MS0 run on tetragonal IrPdGe4 in P4/mmm, #123, at the lattice parameters of IrNiGe4 finished: N(E) within ~0.2 eV of EF = 0.221 states/eV per atom
mBEEF run on tetragonal Mg2Ta2Ti in I4/mmm, #139 finished: N(E) within ~0.2 eV of EF = 0.860 states/eV per atom
MVS run on hexagonal BaAuSn in P-6m2, #187 finished: N(E) within ~0.2 eV of EF = 0.618 states/eV per atom, Fermi-surface average of vF = 4.926 10⁵ m/s
r²SCAN+SOC run on orthorhombic BaSnZnSb2 in Cmc21, #36, 2 GPa finished: N(E) within ~0.2 eV of EF = 0.105 states/eV per atom
HSE06 run on hexagonal ZnCo3Ge2 in P6/mmm, #191 finished: N(E) within ~0.2 eV of EF = 0.196 states/eV per atom, spin polarisation of the electronic states near the Fermi level = -17.44 %, maximum local spin moment = 1.492 μ_B
HSE06 run on Ti3Ir2Si3 in P-62m finished: N(E) within ~0.2 eV of EF = 0.534 states/eV per atom
HSE03 run on Pt3Se2 in R32 finished: N(E) within ~0.2 eV of EF = 0.358 states/eV per atom
HSE06 run on orthorhombic AgCuAu2 in Pmm2, #25 finished: N(E) within ~0.2 eV of EF = 0.207 states/eV per atom, Fermi-surface average of vF = 12.92 10⁵ m/s